According to rev-vdW-DF2 with spin-orbit coupling, a 6-layer MoS2 slab with layer registry AbA BcB CaC AbA CaC AbA, anions in capitals (anion positions in capital letters, lowest atomic plane first) (remark: not checked against measurements) has a contribution of layer 5 from the bottom to the conduction band minimum of 4 % and a contribution of layer 6 from the bottom to the conduction band minimum of 1 %.